Q: What does r2SCAN give for ordered In0.25Ga0.5Al0.25P(010) surface (Cm) (d_slab = 3.9 Å)?
A: The CBM depth below vacuum is 3.7 eV.

Q: What does PBEsol give for rhombohedral In2O3(0001) surface (d_slab = 4.9 Å)?
A: The CBM depth below vacuum is 4.4 eV.
When In2O3 (Ia-3) is measured, the electron affinity is 4.5 eV.

Task: estimate the WC result for Y2O3(0001) surface (R-3c) (d_slab = 10.0 Å).
Answer: CBM depth below vacuum 0.4 eV
Experimentally, Y2O3 (Ia-3) has an electron affinity of 1.84 eV.

Q: What does LDA give for a sheet of HfSe2 (P63/mmc) (2 layers)?
A: The CBM depth below vacuum is 5.9 eV.

Q: What does r2SCAN+rVV10 give for a 2D slab of SnPtS4 (P2/m) (2-layer stack)?
A: The CBM depth below vacuum is 5.0 eV.

Q: What does PBEsol give for ordered Cd0.5Zn0.5Te(110) surface (I-42d) (d_slab = 8.9 Å)?
A: The CBM depth below vacuum is 3.6 eV.

Task: estimate the PBE result for the (110) surface of zinc-blende CuCl (F-43m) (11.5 Å film) (remark: doubtful: the cells may differ in a second way, such as a distortion that only some of them made, so their differences needn't come from the stated change).
Answer: CBM depth below vacuum 3.8 eV

Task: estimate the r2SCAN+rVV10 result for SrYCoO4(100) surface (I4mm) (d_slab = 7.4 Å).
Answer: CBM depth below vacuum 3.1 eV